Calculated properties

Task: estimate the MACE-MPA-0 (machine-learned potential) result for Hf3Si3N8 in Pm.
Answer: volume 13.2 Å^3/atom